Computed values

In$_{6}$TeS$_{5}$, sheet | DFT (PBEsol) (remark: doubtful: it includes the strain energy of another functional's geometry) | E$_{mix}$ (reference: InTe and InS sheets of the same type): 8.196 meV atom⁻¹